{"compound": "bare (001) surface of C54-TiSi₂", "system": "surface Si atom (bonded to Ti and 2 Si, and to F and N of the adsorbate; 0.7 Å above the adsorbate-free surface's top heavy atom) beside reacted NF3 (split into N (on Si and Ti), F (on Si) and 2 × F (on Ti)), at a coverage of 0.64/nm²", "method": "r2SCAN+rVV10", "remark": "the thin slab distorts; the surface is metastable, as it has a lower form; other products may be lower", "d_Si-Ti [angstrom]": 2.55, "min. Si-Si bond distance [angstrom]": 2.59, "d_max(Si–Si) [angstrom]": 2.61, "silicon–fluorine bond distance to the adsorbate [angstrom]": 1.60, "silicon–nitrogen bond distance to the adsorbate [angstrom]": 1.74}